DFT results

According to DFT (r2SCAN), Cu1 Ga1 Te4 Zn2 in I$\bar{4}$2m has a formation energy of -0.5 eV/atom.